First-principles data

formula & case & theory & breaking Ir-F bond distance at the TS [angstrom] & length of the forming F-H bond in the transition state [angstrom] & transition-state imaginary-mode wavenumber with immobile slab atoms, sign dropped [cm^-1] & total net Bader charge of the adsorbed species in the TS geometry [e] & zero-point energy correction to the forward activation energy [eV] \\
\hline
the reaction IrF2* + H* → IrF* + HF* on Ir(211) precovered with 3.7 N per nm² & 1.09 nm² cell & rev-vdW-DF2 & 2.09 & 1.36 & 644 & -0.19 & -0.06 \\